DFT results

KLuP2S6 in P312, No. 149 / DD-RSH-CAM with spin-orbit coupling / theoretical excess of the least direct gap over the band gap by DD-RSH-CAM 0.14 eV
Zr2CH in Fd-3m, No. 227 / PBE / volume 12.8 Å³/atom